Compound	Space group	Case	Theory	Magnetization M [μB per atom]
Mn6Ge2P	#189	FM	DFT (LDA)	1.03
VSn2Se6	#12	-	vdW-DF-C09	0.13
Ba3RuO6	C2/m	-	hybrid DFT (HSE06)	0.20
MnPdSb4	#10	up-up-down-down magnetic structure	hybrid DFT (HSE06)	0.00